Simulation summary

Compound	Space group	Functional	net spin moment [μB/atom]	experimental value
Ba8CaY3Cu12O24	C2/m	r2SCAN+U	0.00	-
MnPdO4	C2/m	r2SCAN+U+rVV10	0.00	-
Ag2HgTcF8	P2/m	r2SCAN meta-GGA	0.00	-
VCr2Si	P42/mmc	r2SCAN meta-GGA	0.00	-
Ba1 Br6 Ce1 In1	#163	r2SCAN+U	0.11	-
Bi2 Np1 Rb2 S6	#12	r2SCAN+rVV10	0.00	-
As1 Co1 Ge1 O6	#15	r2SCAN+U	0.00	-
Fe4 Pt5 W1	#123	r2SCAN meta-GGA	0.00	-
Ni3(SeO3)3·H2O	#2	r2SCAN+U	0.00	-
F6 Mn1 Ni1	#148	r2SCAN+U	0.62	saturation moment per atom 0.569 μB (LiSbF6 type, 4.2 K, magnetization vs 1/H)
Cr4 Li3 O8	#166	r2SCAN+U	0.00	-
Sr2CoPtO6	P-1	r2SCAN+U	0.50	-
C12H8Br2CoN4	#2	r2SCAN+rVV10	0.00	-
Ag1 F5 Ru1	#15	r2SCAN meta-GGA	0.00	-
CrVO4	C2/m	r2SCAN+U	0.50	-
CaMnIn5	P4/mmm	r2SCAN meta-GGA	0.50	-
F7 K1 Ni2 Tl2	#139	r2SCAN+U	0.00	-
Au1 Cr1 Ge1 S3	#63	r2SCAN meta-GGA	0.00	-
Cr1 F2 Mg1 O8 P2 V1	#2	r2SCAN+U	0.00	-
Al2 Ca1 Y2	#127	r2SCAN meta-GGA	0.23	-
BaFeCr2O8	P-1	r2SCAN+U	0.00	-
Fr2 I5 V1	#42	r2SCAN+U+rVV10	0.00	-
Bi1 Mg2 Mn1 O6	#146	r2SCAN+U	0.20	-
CoIrPt6	I4/mmm	r2SCAN meta-GGA	0.00	-
Mn1 Na3 Se6 V2	#12	r2SCAN meta-GGA	0.67	-
Br12 Mn1 Sc7	#148	r2SCAN+rVV10	0.00	-
Ce2 Mg1 Pd3 Si4	#115	r2SCAN meta-GGA	0.00	-
Cr5Mn6Al	Cmmm	r2SCAN meta-GGA	0.61	-
Fe6 Ge2 N1	#123	r2SCAN meta-GGA	0.70	-
Ni2 O15 V8	#15	r2SCAN+U	0.40	-
Ni13Rh2	P-1	r2SCAN meta-GGA	0.78	-
Cl5 Cu1 Pd1 Tl1	#15	r2SCAN+U+rVV10	0.00	-